compound & symmetry & system & theory & remark & result & expt. \\
\hline
Zr$_2$InC MAX phase & - & - & r²SCAN & - & electronic density of states near the Fermi level (within about 0.4 eV) 0.297 states/eV per atom & - \\
ordered AlP$_{0.25}$As$_{0.5}$Sb$_{0.25}$ & P$\bar{4}$2m, #111 & - & GFN1-xTB (tight binding) & - & Θ$_D$ (elastic) 306.1 K & - \\
CuSn3O4 & Pmm2 & - & r2SCAN+rVV10 & - & formation energy from the elements -1.18 eV per atom & - \\
thortveitite-type magnesium pyroarsenate & - & - & PBE+D3(BJ) & doubtful: it includes the strain energy of another functional's geometry & formation energy from the elements -1.74 eV per atom & - \\
rock salt tin monophosphide & Fm$\bar{3}$m, #225 & $\mathrm{Bi_{Sn}}$ defect, 1 out of 16 & AM05 & doubtful: it includes the strain energy of another functional's geometry & substitution energy 0.35 eV & - \\
MoSSe & R3m, #160 & $\mathrm{Cl_{S}}$ defect, -3% biaxial strain in the (0001) plane (indexed on the ordered cell), 25% Cl doping & PBE+D3(BJ) & - & lattice parameter a 3.120 Å; unit-cell parameter c 18.96 Å; average bond length at the dopant site (3 nearest neighbors) 2.462 Å; atomic volume change ΔΩ/Ω$_0$ 1.235 % & - \\
HfTaSe4 & P2/m & sheet, 4 layers & PBEsol & - & electron work function 4.91 eV & - \\
fcc copper & - & (001) facet, thickness t = 10.7 Å & LDA & - & electron work function 4.84 eV & work function = 4.59 eV (fcc, single crystal, (001) face) \\
SnPbSTe & Cm, #8 & (010) facet, thickness t = 4.4 Å & HSE06 & - & CBM depth below vacuum 3.29 eV & - \\
TiWC2 & R-3m & - & r²SCAN & - & electronic density of states near the Fermi level (within about 0.4 eV) 0.316 states/eV per atom & - \\
LaIrNiAs$_2$ & Cmme, #67 & $\mathrm{Co_{Ni}}$ defect, 1 out of 6 & PBE & - & lattice parameter a 6.143 Å; cell parameter along the b axis 6.161 Å; unit-cell parameter c 9.747 Å; average bond length at the dopant site (4 nearest neighbors) 2.467 Å; atomic volume change ΔΩ/Ω$_0$ -0.042 % & - \\
zinc blende gallium nitride & F$\bar{4}$3m, #216 & (110) facet, thickness t = 4.8 Å & PBE & - & CBM depth below vacuum 4.09 eV & GaN (wurtzite, P63mc): electron affinity = 4.1 eV (298 K) \\
ordered CdCl$_{1.5}$Br$_{0.5}$ & P3m1, #156 & $\mathrm{S_{Br}}$ defect, 1 out of 4 & PBE+D3(BJ) & - & lattice parameter a 3.859 Å; unit-cell parameter c 11.97 Å; average bond length at the dopant site (3 nearest neighbors) 2.603 Å; atomic volume change ΔΩ/Ω$_0$ -1.100 % & - \\
ordered Hf$_{0.5}$Zr$_{0.5}$N & P$\bar{6}$m2, #187 & neutral $\mathrm{V_{N}}$ defect, 36-atom supercell, referenced to the pure elements & PBEsol & - & E$_{form}$ 3.72 eV & - \\
ScIn$_2$Y$_3$Al$_6$N$_{12}$ & P31m, #157 & - & SCAN & doubtful: it includes the strain energy of another functional's geometry & mixing energy relative to InYAl$_2$N$_4$ and ScYAl$_2$N$_4$ in the P3m1 structure 1.636 meV/atom & - \\
Sc4InAlGa2N8 & P2/m & - & r2SCAN0 & doubtful: it includes the strain energy of another functional's geometry & mixing energy relative to Sc$_4$InAl$_3$N$_8$ and Sc$_4$InGa$_3$N$_8$ in the P2/m structure 2.413 meV/atom & - \\